Calculated properties

Formula  System  Functional  Remark  Mean d_C-O at the adsorbate-surface interface [Å]  Average Bader partial charge of the largest surface-bound fragment of a molecule [e]  Shift in the slab cell's dipole moment on inhibitor coverage, relative to the uninhibited surface (positive end towards vacuum counted as positive) [e Å]
a-Al$_2$O$_3$ slab with 7.2 surface OH per nm²  inhibitor layer of pentanenitrile (bound by BuCN + H* → C5H10N*), 1.11 nm² cell, 0.9 molecules per nm²  r2SCAN+rVV10  one patch of a glass that a learned potential made; sensitive to the site; the slab has a lower form; this layer may not form  1.33  0.54  -0.20